Crystal & System & Method & Remark & Built-in bias from the top-minus-bottom electron barrier difference at zero electric displacement [V] \\
\hline
orthorhombic (Pca2_1) Hf$_{0.5}$Zr$_{0.5}$O$_2$(111) ferroelectric capacitor with Ru(0001) electrodes at zero bias & 6 cation planes thick, ordered alloy, hcp Ru strained to fit the film, abrupt single-domain model, polarization counted from cubic fluorite, with 1/2 O removed and 1/2 N added for each outermost cation at its top interface & TASK on r2SCAN+rVV10 geometries & not checked against measurements; such voltages were far off in lab checks, mostly with the wrong sign & -0.29 \\
a shorted capacitor of polar (Pca21) Hf0.5Zr0.5O2 (001) between Mo(110) electrodes & 8 cation planes thick, ordered alloy, bcc Mo strained to fit the film, abrupt single-domain model, polarization counted from cubic fluorite, with 1/2 O removed and 1/2 N added for each outermost cation at its top interface & RPBE on r2SCAN+rVV10 geometries & not checked against measurements; such voltages were far off in lab checks, mostly with the wrong sign & -0.09 \\
orthorhombic (Pca2_1) Hf$_{0.5}$Zr$_{0.5}$O$_2$(001) ferroelectric capacitor with W(110) electrodes at zero bias & 8 cation planes thick, ordered alloy, bcc W strained to fit the film, abrupt single-domain model, polarization counted from cubic fluorite, with 1/2 O added and 1/2 H added for each outermost cation at its top interface & TASK on r2SCAN+rVV10 geometries & not checked against measurements; such voltages were far off in lab checks, mostly with the wrong sign & -0.05 \\
wurtzite-type Al$_{0.67}$Sc$_{0.33}$N(0001) capacitor with Ti-terminated TiN(111) electrodes at zero bias & 8 cation planes thick, ordered alloy with zigzag chains of the rarer cation, rock-salt TiN strained to fit the film, single domain, with 1/3 N added for each outermost cation at its top interface & PBEsol on r2SCAN+rVV10 geometries & not checked against measurements; the electrode is strained by up to 5.6%; an interface reacted; carriers spilled into the film in r2SCAN+rVV10, so barriers and fields reflect a pinned band edge, not the interface; such voltages were far off in lab checks, mostly with the wrong sign & -0.51 \\